Simulation summary

Task: estimate the r2SCAN+rVV10 result for (NH4)2B4O7·H2O [Fdd2].
Answer: net spin moment 0.00 Bohr magnetons per atom

Task: estimate the DFT (r2SCAN) result for Co2(PO4)F [I41/amd].
Answer: enthalpy of formation -1.97 eV atom⁻¹